{"formula": "Rh₃Ru", "sg": "Pm3̄m, cubic", "xc": "DFT-PBEsol", "longitudinal speed of sound in a polycrystal [km/s]": 6.696, "transverse speed of sound in a polycrystal [km/s]": 3.906, "elastic Debye temperature [K]": 542.4, "experiment": "Rh0.75Ru0.25 (alloy, Fm-3m): Debye temperature = 396.9 K (calorimetric, from 1.4 to 4.2 K data, low-temperature specific heat)"}
{"formula": "Zr2VN3", "sg": "Immm", "xc": "DFT-PBEsol", "longitudinal speed of sound in a polycrystal [km/s]": 7.987, "transverse speed of sound in a polycrystal [km/s]": 4.542, "elastic Debye temperature [K]": 678.9}
{"formula": "BaKO₆Ta₂", "sg": "Fm3̄m, cubic", "xc": "PET-OMat-S (machine-learned potential)", "longitudinal speed of sound in a polycrystal [km/s]": 6.415, "transverse speed of sound in a polycrystal [km/s]": 3.632, "elastic Debye temperature [K]": 503.9}
{"formula": "N₃Ta₄V₂", "sg": "C2/m, monoclinic", "xc": "DFT-PBEsol", "longitudinal speed of sound in a polycrystal [km/s]": 6.096, "transverse speed of sound in a polycrystal [km/s]": 3.337, "elastic Debye temperature [K]": 481.6}
{"formula": "ZrTaV4", "sg": "F-43m", "xc": "PET-OMat-S (machine-learned potential)", "longitudinal speed of sound in a polycrystal [km/s]": 4.356, "transverse speed of sound in a polycrystal [km/s]": 1.102, "elastic Debye temperature [K]": 149.2}
{"formula": "AlHfIrRu", "sg": "F4̄3m, cubic", "xc": "PET-OMAD-S (machine-learned potential)", "longitudinal speed of sound in a polycrystal [km/s]": 5.184, "transverse speed of sound in a polycrystal [km/s]": 2.880, "elastic Debye temperature [K]": 386.9}
{"formula": "CaCuNi", "sg": "Imma, orthorhombic", "xc": "DFT-PBEsol", "longitudinal speed of sound in a polycrystal [km/s]": 4.981, "transverse speed of sound in a polycrystal [km/s]": 2.628, "elastic Debye temperature [K]": 350.9}
{"formula": "BaO₆Sr₅", "sg": "P6̄2m, hexagonal", "xc": "DFT-PBEsol", "longitudinal speed of sound in a polycrystal [km/s]": 5.157, "transverse speed of sound in a polycrystal [km/s]": 2.835, "elastic Debye temperature [K]": 365.3}
{"formula": "AgCu", "sg": "Fd3̄m, cubic", "xc": "DFT-PBEsol", "longitudinal speed of sound in a polycrystal [km/s]": 4.476, "transverse speed of sound in a polycrystal [km/s]": 2.190, "elastic Debye temperature [K]": 302.3}
{"formula": "O₈Zn₆Zr", "sg": "Fm3̄m, cubic", "xc": "rigid-ion Morse (force field)", "longitudinal speed of sound in a polycrystal [km/s]": 6.062, "transverse speed of sound in a polycrystal [km/s]": 3.400, "elastic Debye temperature [K]": 515.8}
{"formula": "ordered BaRhSi₂.₅Ge₀.₅", "sg": "Amm2, orthorhombic", "xc": "DFT-PBEsol", "longitudinal speed of sound in a polycrystal [km/s]": 5.256, "transverse speed of sound in a polycrystal [km/s]": 2.904, "elastic Debye temperature [K]": 360.4}
{"formula": "Hf₅Mg₃Zr", "sg": "Cm, monoclinic", "xc": "DFT-r2SCAN", "longitudinal speed of sound in a polycrystal [km/s]": 4.192, "transverse speed of sound in a polycrystal [km/s]": 2.493, "elastic Debye temperature [K]": 290.2}
{"formula": "Si₂TaW₂Zr", "sg": "Fmm2, orthorhombic", "xc": "DFT-PBEsol", "longitudinal speed of sound in a polycrystal [km/s]": 5.540, "transverse speed of sound in a polycrystal [km/s]": 3.047, "elastic Debye temperature [K]": 404.9}
{"formula": "AgMo", "sg": "P2₁/m, monoclinic", "xc": "DFT-PBEsol", "longitudinal speed of sound in a polycrystal [km/s]": 5.046, "transverse speed of sound in a polycrystal [km/s]": 2.523, "elastic Debye temperature [K]": 334.5}
{"formula": "IrMoTi₂", "sg": "Fm3̄m, cubic", "xc": "PET-OMAD-S (machine-learned potential)", "longitudinal speed of sound in a polycrystal [km/s]": 5.373, "transverse speed of sound in a polycrystal [km/s]": 2.775, "elastic Debye temperature [K]": 377.4}
{"formula": "Pd9In2Sn", "sg": "P-3m1", "xc": "DFT-PBEsol", "longitudinal speed of sound in a polycrystal [km/s]": 4.583, "transverse speed of sound in a polycrystal [km/s]": 2.091, "elastic Debye temperature [K]": 280.6}
{"formula": "GeRu₂Zr", "sg": "Fm3̄m, cubic", "xc": "PET-OMAD-S (machine-learned potential)", "longitudinal speed of sound in a polycrystal [km/s]": 5.879, "transverse speed of sound in a polycrystal [km/s]": 3.180, "elastic Debye temperature [K]": 428.8}
{"formula": "Cs2LiAlCl6", "sg": "Fm-3m", "xc": "PET-OMAD-S+D3(BJ) (machine-learned potential)", "longitudinal speed of sound in a polycrystal [km/s]": 3.780, "transverse speed of sound in a polycrystal [km/s]": 2.166, "elastic Debye temperature [K]": 250.1}
{"formula": "AlMgSc₂", "sg": "Fm3̄m, cubic", "xc": "PET-OMAD-S (machine-learned potential)", "longitudinal speed of sound in a polycrystal [km/s]": 6.205, "transverse speed of sound in a polycrystal [km/s]": 3.611, "elastic Debye temperature [K]": 437.3}
{"formula": "HfZrTi2Ni4Ge4", "sg": "Pm", "xc": "HISS", "longitudinal speed of sound in a polycrystal [km/s]": 6.102, "transverse speed of sound in a polycrystal [km/s]": 3.493, "elastic Debye temperature [K]": 464.1}
{"formula": "Ti6Nb3NiPd2", "sg": "Cmmm", "xc": "DFT-PBEsol", "remark": "doubtful: it relaxed to a cell whose proportions differ from the given one's by over 8%", "longitudinal speed of sound in a polycrystal [km/s]": 5.577, "transverse speed of sound in a polycrystal [km/s]": 2.723, "elastic Debye temperature [K]": 364.2}
{"formula": "SiGe", "sg": "Pmma", "xc": "DFT-r2SCAN", "longitudinal speed of sound in a polycrystal [km/s]": 6.568, "transverse speed of sound in a polycrystal [km/s]": 4.003, "elastic Debye temperature [K]": 474.6}
{"formula": "AgIn₂Sc", "sg": "Fm3̄m, cubic", "xc": "DFT-PBEsol", "longitudinal speed of sound in a polycrystal [km/s]": 3.462, "transverse speed of sound in a polycrystal [km/s]": 1.474, "elastic Debye temperature [K]": 180.9}
{"formula": "ZrMoGe2Si2", "sg": "C2/m", "xc": "DFT-PBEsol", "longitudinal speed of sound in a polycrystal [km/s]": 6.556, "transverse speed of sound in a polycrystal [km/s]": 4.005, "elastic Debye temperature [K]": 527.0}
{"formula": "F₂HLi₃", "sg": "C2/c, monoclinic", "xc": "DFT (LDA)", "longitudinal speed of sound in a polycrystal [km/s]": 8.076, "transverse speed of sound in a polycrystal [km/s]": 5.015, "elastic Debye temperature [K]": 831.1}
{"formula": "AlGa₃NbZr", "sg": "R3m, rhombohedral", "xc": "DFT-PBEsol", "longitudinal speed of sound in a polycrystal [km/s]": 5.808, "transverse speed of sound in a polycrystal [km/s]": 3.352, "elastic Debye temperature [K]": 440.2}
{"formula": "AuCrO₂", "sg": "Cmcm, orthorhombic", "xc": "DFT-r2SCAN", "longitudinal speed of sound in a polycrystal [km/s]": 5.149, "transverse speed of sound in a polycrystal [km/s]": 2.450, "elastic Debye temperature [K]": 358.9}
{"formula": "Al₃BP₃Sb", "sg": "Amm2, orthorhombic", "xc": "DFT-PBEsol", "longitudinal speed of sound in a polycrystal [km/s]": 6.937, "transverse speed of sound in a polycrystal [km/s]": 3.964, "elastic Debye temperature [K]": 484.0}
{"formula": "Cu₈NiRh", "sg": "P2/m, monoclinic", "xc": "DFT-PBEsol", "longitudinal speed of sound in a polycrystal [km/s]": 5.349, "transverse speed of sound in a polycrystal [km/s]": 2.660, "elastic Debye temperature [K]": 393.9}
{"formula": "AuSbSr₂", "sg": "P4/mmm, tetragonal", "xc": "DFT-PBEsol", "longitudinal speed of sound in a polycrystal [km/s]": 3.216, "transverse speed of sound in a polycrystal [km/s]": 1.797, "elastic Debye temperature [K]": 193.1}
{"formula": "Al₄AsB₂N₄P", "sg": "Cm, monoclinic", "xc": "DFT-PBEsol", "longitudinal speed of sound in a polycrystal [km/s]": 9.294, "transverse speed of sound in a polycrystal [km/s]": 5.273, "elastic Debye temperature [K]": 776.4}
{"formula": "fluorite-type nickel disilicide", "xc": "PET-OMAD-S (machine-learned potential)", "longitudinal speed of sound in a polycrystal [km/s]": 6.749, "transverse speed of sound in a polycrystal [km/s]": 3.188, "elastic Debye temperature [K]": 453.2}